Computed values

According to PBEsol+D3(BJ), PbZn3TeSSe2 (Cm, No. 8) has a ΔEf of -0.44 eV per atom. According to PBEsol, MnAgGa (P6_3/mmc, No. 194) has a ΔEf of 0.12 eV per atom.